Calculated properties

crystal & symmetry & system & functional & V/N [Å3/atom] \\
\hline
CdFeC$_2$O$_6$ & R-3, #148 & - & SevenNet-0 (machine-learned potential) & 11.0 \\
Cu3Ag3In2 & R-3m & +1.5% biaxial strain in the (10-10) plane & r²SCAN & 16.3 \\
YB & Cmcm & - & PBEsol & 17.8 \\
Ag2PbS3 & Cc & - & PBEsol & 24.5 \\
BaCuSb & P6$_3$/mmc, #194 & +1.5% (10-10) biaxial strain & r²SCAN & 30.0 \\
Ru6Al5Si & Cmmm & - & HSE06 & 12.9 \\
Ti$_3$Ag$_2$ & I4/mmm, #139 & - & PBEsol & 16.4 \\
In$_4$Al$_2$N$_3$Sb$_3$ & P3m1, #156 & pressurized to 1 GPa & r²SCAN+rVV10 & 20.2 \\